Formula; Symmetry; System; Theory; Workfunction [eV]
Cr3Rh; Pm-3n; (110) surface, ending in half a plane of Rh over Cr; DFT (r2SCAN); 4.10
Y5Mg4Pd; P4/mmm; (100)-oriented surface, Mg4Pd-terminated, with 5 Y beneath; DFT (r2SCAN); 3.59